{"compound": "Al3MoRu4", "space_group": "P4/mmm", "system": "neutral V_Al (site 1 of 3), vs. pure elements, 32 atoms/cell", "method": "HSE06", "remark": "doubtful: it includes the strain energy of another functional's geometry", "defect formation energy [eV]": 5.15}
{"compound": "Sr2SnSe4", "space_group": "Ama2", "system": "Bi substituting for Se (4-fold site), 1 in 16", "method": "r²SCAN+D3(BJ)-ATM", "net spin moment of the cell [μB]": 1, "largest spin moment on one atom [μB]": 0.344}
{"compound": "Fe2Co", "space_group": "P-6m2", "system": "Cu substituting for Co, 1 in 18", "method": "PBEsol", "remark": "doubtful: it relaxed to a cell whose proportions differ from the given one's by over 8%", "substitution energy [eV]": 0.31}
{"compound": "(11-20)-oriented AlC2PV4 surface", "space_group": "P-6m2", "system": "7.4 Å thick film", "method": "r²SCAN", "work function [eV]": 4.06}
{"compound": "Mg5S9SbZn3", "space_group": "P1", "system": "dopants on mutually distant sites", "method": "r²SCAN+D3(BJ)", "remark": "doubtful: it includes the strain energy of another functional's geometry", "interaction energy of the pair (negative for attraction) [eV]": -0.052}
{"compound": "Ga2La5", "space_group": "Ibam", "method": "r²SCAN", "density of states within about 0.4 eV of the Fermi level [states/eV per atom]": 1.082}
{"compound": "Y2PtAg", "space_group": "P4/mmm", "method": "HSE06", "density of states within about 0.4 eV of the Fermi level [states/eV per atom]": 0.549}
{"compound": "chalcopyrite AISe", "space_group": "I-42d", "system": "Si_Ag, 1-in-10 replacement", "method": "PET-OMat-S (machine-learned potential)", "substitution energy [eV]": 1.67}
{"compound": "Pb2FeBiO6", "space_group": "C2/m", "method": "r²SCAN", "remark": "not the ground state", "energy of formation [eV per atom]": -1.20}
{"compound": "Ga7Ni5Sc", "space_group": "Imm2", "method": "r²SCAN+rVV10", "remark": "doubtful: the average over energy may be far from the value at the Fermi level itself, and can even change the other way", "density of states within about 0.4 eV of the Fermi level [states/eV per atom]": 0.465}
{"compound": "(101)-oriented FeGaHf4 surface", "space_group": "P4/mcc", "system": "8.3 Å thick film", "method": "PBEsol", "density of states within about 0.2 eV of the Fermi level [states/eV per atom]": 1.192}
{"compound": "MnTe8Ti", "space_group": "P422", "method": "PET-OMat-S (machine-learned potential)", "shear modulus (Hill average) [GPa]": 10.54, "Young's modulus (Hill average) [GPa]": 27.32, "highest zone-centre vibration of the computed cell [cm⁻¹]": 223.1, "energy of mixing from TiTe4 and MnTe4 in the P4/mcc structure [meV/atom]": 4.748, "Poisson's ratio (Hill average)": 0.296}
{"compound": "Ag14AuBi", "space_group": "Amm2", "system": "neutral V_Ag (site 2 of 7), supercell of 32 atoms", "method": "PBEsol", "density of states within about 0.4 eV of the Fermi level [states/eV per atom]": 0.307}
{"compound": "Ag3CuPd12", "space_group": "P4/mmm", "system": "neutral Ag_Pd (site 5 of 5), supercell of 32 atoms", "method": "r²SCAN+SOC", "density of states within about 0.4 eV of the Fermi level [states/eV per atom]": 0.863}
{"compound": "(001)-oriented AlCoTi surface", "space_group": "Cmcm", "system": "10.0 Å thick film", "method": "optB86b-vdW", "work function [eV]": 4.20}
{"compound": "AsBr2Ca3Cl", "space_group": "P4/mmm", "system": "Ge_As, 1-in-4 replacement", "method": "r²SCAN", "substitution energy [eV]": 2.98}